First-principles data

AlRh (Pm-3m), vacancy-assisted W migration, Rh-substitutional, in a pair with V_Rh, rich limits at Δμi = 0 or zero vacancy formation energy, whichever is reached first, without other compounds; optB86b-vdW on r2SCAN geometries (remark: the same calculation in r2SCAN missed its lab check; diffusion in real samples may be far faster); activation energy for diffusion including vacancy formation in the rhodium-rich limit 5.35 eV; activation energy for diffusion including vacancy formation in the aluminum-rich limit 3.62 eV